First-principles data

Q: What does evGW0 give for O4Rb4Sn (P-1, no. 2)?
A: The calculated band gap is 5.04 eV.

Q: What does Kwant, on bands from HSE06 with spin-orbit coupling give for BiKMg2Se (P21/c, no. 14) (donors: 10, acceptors: 10, bias: 0.3)?
A: The tunnelling current at a reverse bias of 0.3 V is 5.2 log₁₀ of A/cm², the tunnelling resistance at zero bias is -4.8 log₁₀ of Ω cm² and the peak forward tunnelling current is 3.2 log₁₀ of A/cm².

Q: What does r2SCAN+rVV10 give for GeSi5 (Pmma, no. 51)?
A: The formation energy is 0.01 eV per atom.

Task: estimate the r2SCAN's bands fitted to HSE06's (with spin-orbit coupling) result for BiIrS (P213) (temperature: 600, bands: hse06, carriers: holes, doping: 19).
Answer: band gap of the bands used, in HSE06 with spin-orbit coupling 1.23 eV

Task: estimate the r2SCAN+rVV10 result for GePbSn2Te4 (Pm, no. 6).
Answer: lattice thermal conductivity along a at 300 K by the Boltzmann equation in r2SCAN 0.39 W/(m K), lattice thermal conductivity along b at 300 K by the Boltzmann equation in r2SCAN 1.61 W/(m K), lattice thermal conductivity along c at 300 K by the Boltzmann equation in r2SCAN 1.04 W/(m K), free path beyond which half of the heat is carried at 300 K by the Boltzmann equation in r2SCAN 7.8 nm, mean lattice thermal conductivity with one isotope of each element at 300 K by the Boltzmann equation in r2SCAN 1.03 W/(m K) and share of the heat-carrying phonons' scattering that is by four-phonon collisions at 300 K by the Boltzmann equation in r2SCAN 17.4 %

Task: estimate the r²SCAN result for Li2RuSi3 (P63/mmc, no. 194).
Answer: density 3.90 g/cm³, energy above competing phases 73 meV/atom, cohesive energy 4.25 eV/atom and states at Fermi level 0.57 per eV per atom

Task: estimate the r²SCAN result for Ag6Cu2Si2Zn3 (I-43m, no. 217).
Answer: density 8.69 g/cm³, cohesive energy 2.94 eV/atom and states at Fermi level 0.191 per eV per atom

Q: What does r2SCAN+rVV10 give for SbSc4Te3 (I4/mmm, no. 139)?
A: The net magnetic moment is 0.00 μB per atom.

Q: What does G0W0@r2SCAN (with r2SCAN's spin-orbit coupling added) give for ZnGa2GeN4 (Pc)?
A: The calculated least direct gap by G0W0 with spin-orbit coupling is 3.25 eV and the calculated excess of the least direct gap over the band gap by G0W0 with spin-orbit coupling is 0.00 eV.

Q: What does r²SCAN give for BeNi2 (I4/mmm, no. 139) (remark: the magnetic order is undecided)?
A: The largest atomic moment is 0.19 μB, the magnetisation is 0.00 T, the size of the spin polarisation at Fermi level is 0.00 % and the lead of parallel spins over the best other order is -1 meV per magnetic atom.

Task: estimate the r²SCAN result for SZn (P42/mnm, no. 136).
Answer: formation energy -0.93 eV per atom
In the lab, SZn (phase not stated) shows a formation enthalpy of -205.98 kJ/mol (298.15 K).

Q: What does r²SCAN give for Th6AsS4 (C2/m)?
A: The contrast of the reflectance between polarisations at 633 nm is 5 points, the mean ε2 of the transitions between bands from 800 to 2500 nm is 48.3, the mean absorption of a small sphere in water from 700 to 1350 nm is 4.5 μm² per μm³ and the mean absorption of a small sphere in water from 400 to 700 nm is 37.6 μm² per μm³.